Simulation summary

compound & symmetry & system & functional & calculated smallest direct gap [eV] \\
\hline
KLi$_{2}$As & R3m, no. 160 & - & B3LYP & 1.350 \\
Ba3SnS4 & Pmm2 & at 4 GPa & r²SCAN+SOC & 1.335 \\
NaAg$_{2}$ScCl$_{6}$ & R-3, no. 148 & under uniaxial strain of +2% in the [1-100] direction & AM05 & 2.994 \\
Ge$_{4}$RuP$_{4}$ & P1, no. 1 & under biaxial strain of +1.5% in the (001) plane & DD-r²SCANH & 1.770 \\
strontium hexafluorotitanate & R-3m, no. 166 & - & WC & 4.531 \\
Na$_{2}$LiRhCl$_{6}$ & R3, no. 146 & under uniaxial strain of -0.8% in the [0001] direction & optB88-vdW & 1.941 \\
BiMoN$_{3}$ & Pmc2$_{1}$, no. 26 & - & r²SCAN+SOC & 1.049 \\
NaKSe & P4/nmm, no. 129 & - & DFT (LDA) & 1.410 \\